Calculated properties

Cd3SSeTe (space group Cm), (010) surface, 8.8 Å film by DFT (PBE) => calculated smallest direct gap 1.456 eV
monoclinic PtS₄Sn (space group #10), 2D form, 2-layer by PW91 => calculated smallest direct gap 1.445 eV